Simulation summary

At the DD-RSH-CAM level, Ce on Si's site in β-Si3N4 (P63/m) (remark: this charge state isn't settled) shows a displacement of the Ce atom from the lattice site (charge -1) of 2.19 Å.